Simulation summary

Within ωB97M-V/SMD//B3LYP-D4, the third transition state in the aqueous cleavage of the Sn-O bond of SnF3-OSi(OH)3 (a cluster model of a silicate of Sn) by HF with H3O⁺ (3 further explicit waters, etchant at 1 mol/L, its parts already together, a path on which the metal first binds the new group; at this point: Sn-O breaks) is found to have a Wiberg bond order between the central Sn and the leaving O of 0.10, an IAO partial charge of the central Sn of 2.13 e and an intrinsic atomic orbital (IAO) charge of the departing oxygen of -0.88 e.